## interstitial B at the Σ9 (221)[1-10] symmetric tilt grain boundary in CsCl-type RuAl, 3.75 solute atoms per nm²
r2SCAN results
shortest B-Ru distance: 2.07 Å
shortest B-Al distance: 2.21 Å
Bader charge of the B solute: -0.54 e
expansion normal to the boundary, relative to the clean one: 0.30 Å